Computed values

a-SiO₂ with a surface OH coverage of 4.1 per nm², bis(ethylcyclopentadienyl)ruthenium adsorbed on a full inhibitor layer of butanoic acid (bound by nPrCOOH + OH* → C4H7O2* + H2O; 3.4 per nm²), 1.45 nm² cell / HSE06-D3(BJ)//r2SCAN+rVV10 (remark: not checked against measurements; one patch of a glass that a learned potential made; the slab has a lower form) / adsorption energy for molecular (undissociated) adsorption, negative if favourable: -0.90 eV